DFT results

Formula & Space group & Method & Result \\
\hline
MgZrN2 & I41/amd & r2SCAN & mean Mg on-site force constant 131 N/m; mean Zr on-site force constant 296 N/m; mean N on-site force constant 204 N/m \\
BaAgAuGeS$_4$ & C2, monoclinic & r²SCAN+rVV10 & mean Ag on-site force constant 63 N/m; mean Ba on-site force constant 56 N/m; mean Au on-site force constant 109 N/m; mean Ge on-site force constant 254 N/m; mean S on-site force constant 132 N/m \\
bcc Ba & - & r2SCAN & mean Ba on-site force constant 22 N/m \\
Sc$_2$SiO$_5$ & I4$_1$/amd, tetragonal & r2SCAN & mean Sc on-site force constant 262 N/m; mean Si on-site force constant 691 N/m; mean O on-site force constant 266 N/m \\
Ba$_2$TiO$_3$(TeO$_3$) & R3, rhombohedral & r2SCAN & mean Ba on-site force constant 87 N/m; mean Ti on-site force constant 412 N/m; mean Te on-site force constant 389 N/m; mean O on-site force constant 146 N/m \\
β-MoGe$_2$ & I4/mmm, tetragonal & r2SCAN & mean Mo on-site force constant 224 N/m; mean Ge on-site force constant 156 N/m \\
Cs$_3$GeF$_7$ & P4/mbm, tetragonal & r2SCAN & mean Cs on-site force constant 34 N/m; mean Ge on-site force constant 607 N/m; mean F on-site force constant 125 N/m \\
cesium platinum hydride Cs$_2$PtH$_6$ & Fm$\bar{3}$m, cubic & r2SCAN & mean Cs on-site force constant 26 N/m; mean Pt on-site force constant 541 N/m; mean H on-site force constant 95 N/m \\
CuZn(SO$_4$)$_2$ & P2$_1$/c, monoclinic & r2SCAN & mean Cu on-site force constant 199 N/m; mean Zn on-site force constant 134 N/m; mean S on-site force constant 1210 N/m; mean O on-site force constant 370 N/m \\
C$_{12}$H$_{24}$Cl$_2$CuMn$_2$N$_4$O$_8$ & P$\bar{1}$, triclinic & r²SCAN+rVV10 & mean N on-site force constant 776 N/m; mean H on-site force constant 238 N/m; mean Cu on-site force constant 225 N/m; mean Mn on-site force constant 155 N/m; mean C on-site force constant 837 N/m; mean O on-site force constant 411 N/m \\
BaCaMgSb2 & Cmc2_1, No. 36 & r²SCAN+rVV10 & mean Ba on-site force constant 52 N/m; mean Ca on-site force constant 65 N/m; mean Mg on-site force constant 72 N/m; mean Sb on-site force constant 82 N/m \\
nevskite (BiSe) & - & r²SCAN+rVV10 & mean Bi on-site force constant 83 N/m; mean Se on-site force constant 68 N/m \\
iron aluminum boride Fe$_2$AlB$_2$ & Cmmm, orthorhombic & r2SCAN & mean Fe on-site force constant 242 N/m; mean Al on-site force constant 168 N/m; mean B on-site force constant 263 N/m \\
In$_3$AsTe$_3$ & Cm, monoclinic & r²SCAN+rVV10 & mean In on-site force constant 117 N/m; mean As on-site force constant 144 N/m; mean Te on-site force constant 94 N/m \\
TeSe$_2$ & C2, monoclinic & r²SCAN+rVV10 & mean Te on-site force constant 90 N/m; mean Se on-site force constant 88 N/m \\
barium vanadium nitride BaVN$_2$ & Cmce, orthorhombic & r2SCAN & mean Ba on-site force constant 83 N/m; mean V on-site force constant 477 N/m; mean N on-site force constant 211 N/m \\